At the PBEsol level, the (1 0 2) surface plane of monoclinic La2Si2As2P3H (P21) shows a surface energy of 0.64 J/m2.
At the r2SCAN level, the (1 0 1) surface plane of tetragonal SnGaAgSiP4 (I-4) (remark: may be polar) shows a surface energy of 0.86 J/m2.
According to r2SCAN, trigonal AlMgLiF6 (P-31c) has a ΔHf of -3.72 eV atom⁻¹.
According to r2SCAN, CaDy3WMn3B16 (Pm) (remark: 4f moments left out; the magnetic order is undecided) has a magnetization M of 0.16 Bohr magnetons per atom.
At the r2SCAN level, orthorhombic CuCo2HoB2 (Cmmm) shows a volume of 11.0 Å³ per atom.
According to r2SCAN, Al8Si15As9 (P-4m2) has a volume of 21.5 Å³ per atom.
According to r2SCAN, the (1 1 0) surface plane of cubic Y6Al2CH (Fm-3m) has an electron work function of 3.19 eV.
According to Boltzmann equation in r²SCAN, orthorhombic Sn2ZrO6 (Cmmm) (temperature: 300) has a κl,avg at T = 300 K (r²SCAN) of 25.1 W/(m K), a r2SCAN BTE phonon thermal conductivity κph in the direction of poorest heat conduction at 300 K of 20.38 W/(m K), a ratio of κL in the most conductive direction to that in the least conductive at 300 K (Boltzmann transport, r²SCAN) of 1.64, a mean fractional phonon linewidth at T = 300 K from r²SCAN Boltzmann transport calculations of 1.12 % and an off-diagonal fraction κOD/κL at 300 K (BTE, r2SCAN) of 2.76 %.
According to r2SCAN, orthorhombic aluminum oxyfluoride (Pmn21) has a ρ of 3.67 g/cm^3, an energy above the convex hull of competing phases of 90 meV per atom and a cohesive energy Ec of 5.91 eV atom⁻¹.
At the HSE06 level, LaZnGa2AlP4O (P3m1) shows a calculated min. direct gap of 2.06 eV and a ρ of 4.26 g/cm^3.
At the r2SCAN level, CaTi2O2N2 (R-3m) shows a ρ of 3.76 g/cm^3, an energy above the convex hull of competing phases of 34 meV per atom and a cohesive energy Ec of 6.32 eV atom⁻¹.
At the r2SCAN level, triclinic Sn7TiMg8N16 (P1) shows a static relative permittivity of 9.8.